{"compound": "clean m-HfO2(-111)", "system": "surface Hf atom (bonded to 6 O, and to O of the adsorbate; 1.3 Å below the adsorbate-free surface's top heavy atom; one of 2 alike) beside intact adsorbed hexafluoroacetylacetone (enol), coverage 0.76 per nm²", "method": "r2SCAN on r2SCAN+rVV10 geometries", "remark": "at best metastable, as a reacted form is lower", "Hf Bader charge (ground state) [e]": 2.66, "Bader charge on Hf in the core-hole state, including the charge of the hole [e]": 2.81, "spread of initial-state Hf 4f7/2 binding-energy shifts over like sites (maximum minus minimum) [eV]": 0.32}
{"compound": "ZrHfO4", "space_group": "Pc", "system": "nitrogen interstitial (N_i), polar orthorhombic phase, Hf and Zr in alternate (001) planes, charge -3, on the O site with 2 Zr at 2.04 to 2.16 Å and 1 Hf at 2.13 Å", "method": "r²SCAN", "remark": "metastable, as the same atoms form a lower defect", "atoms-in-molecules (AIM) charge of one hafnium atom 3.1 Å from the defect's center [e]": 2.63, "atoms-in-molecules (AIM) charge of one hafnium atom 3.2 Å from the defect's center [e]": 2.61, "atoms-in-molecules (AIM) charge of one zirconium atom 3.3 Å from the defect's center [e]": 2.66, "atoms-in-molecules (AIM) charge of one oxygen atom 3.3 Å from the defect's center [e]": -1.29, "average net Bader charge of 2 oxygen atoms at a distance of 3.4 Å from the defect centre [e]": -1.31, "atoms-in-molecules (AIM) charge of one oxygen atom 4.1 Å from the defect's center [e]": -1.35}